Computed values

With SevenNet-0 (machine-learned potential), we obtain for Sb at the As position (site 1 of 2) in barium strontium palladium arsenide (BaSrPd<sub>4</sub>As<sub>4</sub>) [C2/m] (substituted fraction x = 1/12) a substitution energy of 0.15 eV.
With DFT (PBE), we obtain for Cd at the Tl position in Li<sub>5</sub>TlIn intermetallic [R3m] (substituted fraction x = 1/4) a substitution energy of 0.15 eV.
With PET-OMAD-S+D3(BJ) (machine-learned potential), we obtain for C at the As position (site 2 of 4) in Al<sub>2</sub>Ga<sub>3</sub>As<sub>4</sub>Sb [Cm] (substituted fraction x = 1/12) a substitution energy of 2.07 eV.
Calculations on In at the Si position in alpha-ThSi2-type LaSi<sub>2</sub> (substituted fraction x = 1/20) with DFT (PBEsol) yield a substitution energy of 0.68 eV.
Calculations on an I substitutional in Se [P3<sub>1</sub>21] (substituted fraction x = 1/27) with r2SCAN+D3(BJ) (remark: doubtful: it includes the strain energy of another functional's geometry) yield a substitution energy of 0.95 eV.
Calculations on Zn at the Co position (6-fold site) in hafnium cobalt germanide (Hf<sub>4</sub>Co<sub>7</sub>Ge<sub>6</sub>) [Im-3m] (substituted fraction x = 1/14) with DFT (PBEsol) yield a substitution energy of 1.98 eV.
Calculations on Ta at the Zr position in ZrSiC<sub>2</sub> [P6<sub>3</sub>mc] (substituted fraction x = 1/8) with DFT (PBEsol) yield a substitution energy of 0.44 eV.
With MACE-MPA-0 (machine-learned potential), we obtain for Y at the La position (6-fold site) in La<sub>3</sub>Ag<sub>4</sub>Sn<sub>4</sub> intermetallic [C2/m] (substituted fraction x = 1/9) a substitution energy of 0.44 eV.
Calculations on In substituting for Ti in ScTi3N4 [Pm-3m] (1 in 12) with revPBE (remark: doubtful: it includes the strain energy of another functional's geometry) yield a substitution energy of 5.53 eV.
Calculations on Sn at the Ti position in strontium titanium tantalum oxide (Sr<sub>2</sub>TiTaO<sub>6</sub>) [P4/mmm] (substituted fraction x = 1/4) with MACE-MPA-0 (machine-learned potential) yield a substitution energy of 5.22 eV.
Calculations on Cl at the O position in rubidium thallium oxide (RbTlO) [P4/nmm] (substituted fraction x = 1/8) with PBE+D4 (remark: doubtful: it includes the strain energy of another functional's geometry) yield a substitution energy of -0.83 eV.
With PET-OMat-S (machine-learned potential), we obtain for B at the Si position (4-fold site) in Sn<sub>2</sub>GeSi<sub>3</sub>N<sub>8</sub> [Imm2] (substituted fraction x = 1/6) a substitution energy of 2.41 eV.
With DFT-LDA, we obtain for Zn at the Al position (site 4 of 4) in ordered AlSe<sub>0.75</sub>S<sub>0.25</sub> [P3m1] (substituted fraction x = 1/16) (remark: doubtful: it includes the strain energy of another functional's geometry) a substitution energy of 1.18 eV.
Calculations on P substituting for Ge in GeSi5 [P-1] (1 in 4) with PET-OMat-S (machine-learned potential) yield a substitution energy of 0.14 eV.
Calculations on Zr at the Nb position (site 4 of 4) in Nb<sub>6</sub>AsP<sub>5</sub> [C2] (substituted fraction x = 1/30) with PET-OMAD-S (machine-learned potential) yield a substitution energy of -0.41 eV.
Calculations on Zr at the Ti position (next to 2 Ag, 4 Cu and 8 Ti) in Ti<sub>2</sub>AgCu intermetallic [P4mm] (substituted fraction x = 1/16) with SevenNet-l3i5 (machine-learned potential) yield a substitution energy of 0.15 eV.
With r2SCAN meta-GGA, we obtain for a Cd substitutional in Al [Fm-3m] (substituted fraction x = 1/27) (remark: doubtful) a substitution energy of 0.67 eV.
With DFT (PBE), we obtain for Zn at the Ga position in ordered Sc<sub>0.5</sub>Ga<sub>0.5</sub>N [R-3m] (+1% biaxial strain in the (0001) plane (cubic {111}), 1 in 7 substituted) a substitution energy of 1.44 eV.
With MACE-MPA-0 (machine-learned potential), we obtain for As substituting for Ge (site 4 of 4) in Ge2Si5 [Imm2] (1 in 8) a substitution energy of 0.14 eV.
Calculations on Hf at the Ti position (site 3 of 3) in titanium tantalum aluminum carbide (Ti<sub>3</sub>Ta<sub>3</sub>Al<sub>2</sub>C<sub>4</sub>) [P3m1] (substituted fraction x = 1/12) with DFT (PBEsol) yield a substitution energy of 0.20 eV.
With DFT (PBEsol), we obtain for Ru at the Ta position in tantalum niobium oxide (TaNbO<sub>5</sub>) [Pm] (+2.4% biaxial strain in the (001) plane (indexed on the ordered cell), 1 in 4) a substitution energy of 7.83 eV.
With DFT (PBEsol), we obtain for Cd at the In position in indium gallium aluminum nitride (InGaAlN<sub>3</sub>) [Imm2] (substituted fraction x = 1/5) a substitution energy of 2.12 eV.
With PET-OMat-S (machine-learned potential), we obtain for Ge at the Al position in Mo<sub>6</sub>PtAl intermetallic [Pm-3] (substituted fraction x = 1/4) a substitution energy of 0.22 eV.
With DFT (PBE), we obtain for In at the Ge position (site 1 of 2) in Ge<sub>2</sub>SiN<sub>4</sub> [Cc] (substituted fraction x = 1/8) (remark: doubtful) a substitution energy of 1.99 eV.
With PET-OMAD-S (machine-learned potential), we obtain for Sn substituting for Ti (next to 1 C and 5 N) in Hf2Ti6CN7 [I4/mmm] (1 in 12) a substitution energy of 6.21 eV.
With r2SCAN meta-GGA, we obtain for Se at the S position in lautite (CuAsS) (substituted fraction x = 1/8) a substitution energy of 0.26 eV.
With r2SCAN meta-GGA, we obtain for Mg at the Na position in sodium aluminum iodide (NaAlI<sub>4</sub>) [Pnma] (substituted fraction x = 1/4) a substitution energy of 2.48 eV.
Calculations on Bi at the Si position (11-fold site) in iron aluminum silicide (Fe<sub>3</sub>Al<sub>2</sub>Si<sub>3</sub>) [P-1] (substituted fraction x = 1/12) with WC (remark: doubtful: it includes the strain energy of another functional's geometry) yield a substitution energy of 4.04 eV.
With r2SCAN meta-GGA, we obtain for Si at the N position (site 2 of 6) in ordered Ga<sub>0.875</sub>Al<sub>0.125</sub>N [Cm] (substituted fraction x = 1/24) a substitution energy of 6.06 eV.
With MACE-MPA-0 (machine-learned potential), we obtain for Fe substituting for Cu in theta-Al2Cu [I4/mcm] (1 in 8) a substitution energy of -0.57 eV.
Calculations on P at the Se position in potassium molybdenum selenide (KMo<sub>3</sub>Se<sub>3</sub>) [P6<sub>3</sub>/m] (substituted fraction x = 1/12) with r2SCAN meta-GGA (remark: doubtful) yield a substitution energy of 0.71 eV.
With MACE-MPA-0 (machine-learned potential), we obtain for Pt at the Co position in Fe<sub>7</sub>Co intermetallic [Im-3m] (substituted fraction x = 1/4) a substitution energy of -0.05 eV.